## m-hafnium oxide, vacancy on the oxygen sublattice paired with calcium replacing hafnium (VO–CaHf), charge +1, spin 1/2, on the O site with 3 Hf at a mean 2.08 Å, about C1 symmetry, nucleus: O with 3 Hf at 2.04 to 2.19 Å, 2.54 Å from the atom with the most spin
PBEsol on HSE06 geometries results
remark: this charge is never the stable one
isotropic hyperfine parameter a for ¹⁷O: -11.4 MHz
anisotropic ¹⁷O hyperfine coupling constant b (A∥ = a + 2b): -19.8 MHz
electric quadrupole interaction constant eQV_zz/h of O-17: -2.04 MHz
N↑ − N↓ in the atom's Voronoi cell: 0.127 electrons

## monoclinic ZrO2 (P21/c), Pb on Zr's site, charge +1, spin 1/2, about C1 symmetry, nucleus: O with 2 Zr at 2.08 to 2.13 Å, 1 O at 2.31 Å and 1 Pb at 2.49 Å, with the most spin
r2SCAN on HSE06 geometries results
remark: in a test radical the isotropic part was over 25% off the all-electron value
isotropic hyperfine parameter a for ¹⁷O: -74.8 MHz
anisotropic ¹⁷O hyperfine coupling constant b (A∥ = a + 2b): -78.7 MHz

## alpha-alumina, lanthanum replacing aluminum paired with hafnium replacing aluminum (LaAl–HfAl), charge 0, spin 1/2, about C3 symmetry, nucleus: O with 3 Al at 1.80 to 1.94 Å and 1 La at 2.16 Å, 4.05 Å from the atom with the most spin, mean of 3 alike
DD-PBE0 on HSE06 geometries results
isotropic hyperfine parameter a for ¹⁷O: -2.90 MHz
anisotropic ¹⁷O hyperfine coupling constant b (A∥ = a + 2b): -0.74 MHz
electric quadrupole interaction constant eQV_zz/h of O-17: 3.90 MHz
N↑ − N↓ in the atom's Voronoi cell: 0.005 electrons